Simulation summary

- Ti₄C₃Bi [#166], (112̄0) face, 4.7 Å thick layer: DFT-HSE06 theoretical Eg 0.00 eV
- IrRh2Zn [I-4m2], (100) surface, 5.7 Å film: r2SCAN+SOC theoretical Eg 0.00 eV
- LaPtAuAl₅ [#44], (010) face, 10.9 Å thick layer: DFT-r2SCAN theoretical Eg 0.00 eV
- PbSnSTe [#11]: GW (G₀W₀@r2SCAN) theoretical Eg 0.70 eV
- 12H polytype of CdI₂ [#164], 2D form, 2-layer: HSEsol theoretical Eg 3.27 eV; vs lab value: bulk CdI2 (phase not stated): band gap 3.48 eV
- SrMgZn₂Ge₂, (112̄0) thin film, ~9 Å thick, indexed on the ordered crystal's axes, outermost Zn replaced by In: DFT-HSE06 theoretical Eg 0.00 eV
- Nb2TiC3 [C2/m], (010) surface, 4.7 Å film: r2SCAN+D3(BJ) theoretical Eg 0.00 eV
- SrNi₂P₂ [#139], (100) face, 15.6 Å thick layer: HISS theoretical Eg 0.00 eV; vs lab value: bulk SrNi2P2 (phase not stated): band gap 0 eV (a metal, no gap)
- Sc8Fe2InGa5 [I4/mmm]: DFT-r2SCAN theoretical Eg 0.00 eV
- AgCu₄Zn₅ [#123], (101) face, 11.2 Å thick layer: r2SCAN+SOC theoretical Eg 0.00 eV
- Ti4Ni2P3 [Amm2], (010) surface, 5.4 Å film: DFT-HSE06 theoretical Eg 0.00 eV
- Ca₂Ag₃In₂ [#12]: rMS-RPBEl theoretical Eg 0.00 eV